Computed values

| Compound | Symmetry | System | Method | Remark | Length of lattice vector a [Å] | Lattice parameter b [Å] | c [Å] | Calculated density [g/cm^3] | Average distance from each atom to its closest neighbor [Å] | Distance from manganese to the closest atom in its first coordination shell [Å] |
|---|---|---|---|---|---|---|---|---|---|---|
| MnFe$_2$ | #12 | -1.5% uniaxial strain along [100] | DFT-PBEsol | doubtful | 4.207 | 2.439 | 6.012 | 8.972 | 2.419 | 2.431 |